First-principles data

PBEsol + non-self-consistent spin-orbit coupling on rescaled r2SCAN geometries gives a suspended (100)-oriented film, 0.69 nm in thickness, of NbAs (niobium arsenide) (I4₁md) (4 atomic layers thick, top surface covered by an ordered hydrogen overlayer at 2.4 atoms nm⁻², T = 300 K, current ∥ [010]) (remark: not checked against measurements; a slightly lower magnetic state may exist) a width-normalized ballistic conductance of 3.28 G₀/nm, an area-normalized ballistic conductance of 0.370 ×10¹⁵ S/m², a ballistic conductance per unit area normalised by its bulk value of 7.97 and a conductivity relative to bulk at the same constant relaxation time of 4.08.